Within PBE, Yb (P63/mmc) (remark: doubtful) is found to have an electronic density of states near the Fermi level (within about 0.2 eV) of 2.782 states/eV per atom, an average electron speed at the Fermi level of 1.035 10⁵ m/s and an E − E_bcc of 15.88 meV/atom.